Simulation summary

We ran PBEsol on the (10-11) surface of CaPt6B2 (space group P6/mmm) (14.4 Å film) and found that its work function φ is 5.11 eV.
We ran r²SCAN+SOC on the AlMoTi2 (1 1 0) surface (space group #123) (6.8 Å film) and found that its specific surface energy is 2.26 J/m^2.
We ran LDA on Ca2AuO2Br (space group R-3m) (remark: doubtful) and found that its m_h* (harmonic average over directions) is 7.097 m0.
We ran HSE06 on a P-on-O substitution (PO) in W4BaO12 (space group #229) (1 in 24) and found that its density of states N(E) averaged over approximately E_F ± 0.4 eV is 0.137 states/eV per atom.
When a Sc-on-Ca substitution (ScCa) in Ni3MnCa2As4 (space group #21) (1 in 6) is calculated with r2SCAN, the density of states N(E) averaged over approximately E_F ± 0.4 eV is 0.390 states/eV per atom, the spin polarisation of the electronic states near the Fermi level is 7.50 %, the total spin moment m_s of the cell is 11.54 μ_B and the max. atomic spin moment m_s is 3.883 μ_B.
We ran PBEsol on Ni5SiAs (space group #123) and found that its density of states N(E) averaged over approximately E_F ± 0.4 eV is 0.523 states/eV per atom.
We ran HSE06 on a neutral Sb-on-In antisite in InAl3P2Sb2 (space group Cmm2) (32-atom cell) and found that its mean outward displacement of first-shell atoms from the defect site is 0.096 Å and its maximum displacement of a host atom from its unrelaxed position is 0.298 Å.
When Mo substituting for Ti (site 2 of 2) in Ti3CrC4 (space group R-3m) (1 in 12) is calculated with PET-OMat-S (machine-learned potential), the substitution energy is 1.27 eV.
We ran PBEsol on ScLi2SbS4 (space group #10) and found that its density ρ is 3.449 g/cm^3, its mean nearest-neighbor separation is 2.616 Å, its lattice constant a is 6.415 Å, its cell parameter along the b axis is 3.744 Å, its lattice constant c is 6.582 Å and its interaxial angle β in the conventional cell is 109.9 deg.
We ran r2SCAN on GaZnTa4C2 (space group #187) and found that its formation energy is -0.53 eV per atom.
We ran WC on the (11-20) surface of MgCdHg2Te4 (space group R3m) (4.6 Å film) (remark: doubtful: it includes the strain energy of another functional's geometry) and found that its specific surface energy is 0.28 J/m^2.
We ran PBEsol on a neutral Cd-on-Mg antisite defect (CdMg) in ordered Mg0.5Cd0.5S0.75Se0.25 (space group #65) (32-atom cell, from the pure elements) and found that its defect formation energy is 1.76 eV.
When the Al2Pt3Nb (1 1 0) surface (space group #123) (8.0 Å film) is calculated with HSEsol+SOC (remark: doubtful: it includes the strain energy of another functional's geometry), the specific surface energy is 2.13 J/m^2.
We ran PET-OMAD-S (machine-learned potential) on WNb3Hf4C6 (space group #1) and found that its bulk modulus K is 214 GPa.
We ran PBEsol on a Co-on-Au substitution (CoAu) (next to 4 Ag, 2 Au and 6 Zn) in Zn5Ag2Au5 (space group #12) (1 in 15) (remark: doubtful) and found that its density of states N(E) averaged over approximately E_F ± 0.4 eV is 0.335 states/eV per atom.
We ran HSE06 on a neutral Cl self-interstitial (Cl_i) in PbLiRbCl6 (space group #149) (27-atom cell) and found that its calculated widest DOS gap near the Fermi level E_F is 2.967 eV, its calculated electronic gap between occupied and empty levels is 0.953 eV, its total spin moment m_s of the cell is 1 μ_B and its max. atomic spin moment m_s is 0.230 μ_B.